Calculated properties

formula, symmetry, case, functional, remark, result
Sc3ZnAl3Ge2, P31m, -, SCAN+rVV10, -, "near-Fermi-level density of states (DOS, window half-width ≈ 0.4 eV) 0.442 states/eV per atom"
orthorhombic RuB₂, -, "Ga replacing Ru (GaRu), 1/8 substitution", r2SCAN, -, "near-Fermi-level density of states (DOS, window half-width ≈ 0.4 eV) 0.257 states/eV per atom"
In₂Ga₂STe₅, No. 8, "neutral Te vacancy defect (VTe) (next to 2 In), 30-atom simulation cell", PBEsol, -, "near-Fermi-level density of states (DOS, window half-width ≈ 0.4 eV) 0.134 states/eV per atom"
La₅Co₂Sn, No. 69, "Fe replacing Co (FeCo), 1/8 substitution", HSE12s, -, "near-Fermi-level density of states (DOS, window half-width ≈ 0.4 eV) 0.816 states/eV per atom"
ScWCr4, F-43m, -, r2SCAN, -, "near-Fermi-level density of states (DOS, window half-width ≈ 0.4 eV) 0.638 states/eV per atom"
Pt₅S₅Se₃Te₂, No. 156, "neutral H interstitial defect (Hᵢ), 45-atom simulation cell", rVV10, -, "near-Fermi-level density of states (DOS, window half-width ≈ 0.4 eV) 0.281 states/eV per atom"
Zr₃Al₂O, No. 213, "Cl replacing O (ClO), 1/4 substitution", OFR2, -, "near-Fermi-level density of states (DOS, window half-width ≈ 0.4 eV) 0.461 states/eV per atom"
Ag3Te, C2/m, "neutral Ag vacancy (site 2 of 3), 32-atom cell", HSE06, -, "near-Fermi-level density of states (DOS, window half-width ≈ 0.4 eV) 0.145 states/eV per atom"
In₄PSb₃, No. 160, "neutral Sb interstitial (Sbᵢ), 32-atom simulation cell", TM, doubtful: a label or description may not fit the structure that was computed, "near-Fermi-level density of states (DOS, window half-width ≈ 0.4 eV) 0.126 states/eV per atom"
Sr₃Ti₂AlO₉, No. 164, "neutral Ti vacancy defect (VTi), 45-atom simulation cell", HSE06, -, "near-Fermi-level density of states (DOS, window half-width ≈ 0.4 eV) 0.460 states/eV per atom"
FeCo14Ge, P4/mmm, "neutral Co vacancy (site 3 of 5), 32-atom cell", r2SCAN, -, "near-Fermi-level density of states (DOS, window half-width ≈ 0.4 eV) 0.789 states/eV per atom; spin polarization ratio near the Fermi energy -65.06 %; net spin magnetization integrated over the cell 53.87 Bohr magnetons; largest on-site spin moment 2.969 Bohr magnetons"
Ba₃Cu₄P₄, No. 164, "neutral B interstitial defect (Bᵢ), 33-atom simulation cell", HSEsol, -, "near-Fermi-level density of states (DOS, window half-width ≈ 0.4 eV) 0.203 states/eV per atom"
Sc₄BiS₃, No. 47, -, vdW-DF-cx, -, "near-Fermi-level density of states (DOS, window half-width ≈ 0.4 eV) 0.536 states/eV per atom"
Mo₄ReS₉Te, No. 8, -, HSE06+D3(BJ), -, "near-Fermi-level density of states (DOS, window half-width ≈ 0.4 eV) 0.239 states/eV per atom; spin polarization ratio near the Fermi energy 14.67 %; largest on-site spin moment 0.523 Bohr magnetons"
La2Al2PbGe3, P3m1, -, OFR2, -, "near-Fermi-level density of states (DOS, window half-width ≈ 0.4 eV) 0.509 states/eV per atom"
WTi2SiC4, Pm, "P substituting for C (next to 1 Si, 2 Ti and 1 W), 1 in 16", r²SCAN+D3(BJ)-ATM, -, "near-Fermi-level density of states (DOS, window half-width ≈ 0.4 eV) 0.326 states/eV per atom"
HfTaNb4N6, P-6m2, "Bi substituting for Nb (site 1 of 2), 6.25% Bi", PBEsol, -, "near-Fermi-level density of states (DOS, window half-width ≈ 0.4 eV) 0.269 states/eV per atom"
Zr₂TaSi₂, No. 127, "Bi replacing Si (BiSi), x_Bi = 12.5%", HSE06, "doubtful: the average over energy may be far from the value at the Fermi level itself, and can even change the other way", "near-Fermi-level density of states (DOS, window half-width ≈ 0.4 eV) 0.307 states/eV per atom"
Ti₂Cu₃Al, No. 194, "neutral Al vacancy defect (VAl), 36-atom simulation cell", SOGGA, -, "near-Fermi-level density of states (DOS, window half-width ≈ 0.4 eV) 0.975 states/eV per atom; spin polarization ratio near the Fermi energy 23.23 %; largest on-site spin moment 0.920 Bohr magnetons"
Hf₆TiC₄N₃, No. 160, -, r2SCAN, -, "near-Fermi-level density of states (DOS, window half-width ≈ 0.4 eV) 0.215 states/eV per atom"
In₈N₃Sb₅, No. 8, "neutral In vacancy defect (VIn) (site 1 of 8), 48-atom simulation cell", LDA, -, "near-Fermi-level density of states (DOS, window half-width ≈ 0.4 eV) 0.288 states/eV per atom"
Pt₆ZnSb, No. 123, "neutral C interstitial defect (Cᵢ), 32-atom simulation cell", PBEsol, -, "near-Fermi-level density of states (DOS, window half-width ≈ 0.4 eV) 0.413 states/eV per atom"
Sr₃Rh₂Zn, No. 167, "La replacing Sr (LaSr), 1/12 substitution", AM05, -, "near-Fermi-level density of states (DOS, window half-width ≈ 0.4 eV) 0.465 states/eV per atom"
NbPd₅Ag₂, No. 139, "Au replacing Pd (AuPd) (next to 4 Ag, 2 Nb and 6 Pd), 1/20 substitution", PBEsol, doubtful: it relaxed to a cell whose proportions differ from the given one's by over 8%, "near-Fermi-level density of states (DOS, window half-width ≈ 0.4 eV) 0.496 states/eV per atom"
In₅GaN₄Sb₂, No. 8, "As replacing N (AsN) (site 3 of 4), x_As = 12.5%", MVS, -, "near-Fermi-level density of states (DOS, window half-width ≈ 0.4 eV) 0.079 states/eV per atom"
W₃Cr₂N₅, No. 187, "Nb replacing W (NbW) (site 2 of 2), 1/12 substitution", HSE06, doubtful: the cell isn't fully relaxed, "near-Fermi-level density of states (DOS, window half-width ≈ 0.4 eV) 0.547 states/eV per atom"
BaSr₂Fe₂PbO₉, No. 164, -, PBEsol, -, "near-Fermi-level density of states (DOS, window half-width ≈ 0.4 eV) 0.301 states/eV per atom; spin polarization ratio near the Fermi energy -33.01 %; largest on-site spin moment 2.889 Bohr magnetons"
Fe3GaAl, R-3m, "Cd substituting for Al, 25% Cd", WC, -, "near-Fermi-level density of states (DOS, window half-width ≈ 0.4 eV) 0.757 states/eV per atom; spin polarization ratio near the Fermi energy -37.32 %; net spin magnetization integrated over the cell 22.94 Bohr magnetons; largest on-site spin moment 2.057 Bohr magnetons"
Sc₂CoAl₃, No. 194, -, PBEsol, -, "near-Fermi-level density of states (DOS, window half-width ≈ 0.4 eV) 0.754 states/eV per atom; Hill shear modulus 81.27 GPa; Young's modulus (Voigt–Reuss–Hill average) 196.0 GPa; elastic stiffness coefficient c11 206.3 GPa; elastic stiffness coefficient c12 59.94 GPa; elastic stiffness coefficient c13 59.28 GPa"
Cu₂Al₃, No. 164, "Fe replacing Al (FeAl) (11-fold site), 1/18 substitution", BEEF-vdW, -, "near-Fermi-level density of states (DOS, window half-width ≈ 0.4 eV) 0.304 states/eV per atom; spin polarization ratio near the Fermi energy -17.07 %; net spin magnetization integrated over the cell 1.501 Bohr magnetons; largest on-site spin moment 1.820 Bohr magnetons"
Sc₄Ga₃Ge, No. 25, -, LDA, -, "near-Fermi-level density of states (DOS, window half-width ≈ 0.4 eV) 0.739 states/eV per atom"
Sc₂ZnAl, No. 123, -, SCAN, -, "near-Fermi-level density of states (DOS, window half-width ≈ 0.4 eV) 0.567 states/eV per atom"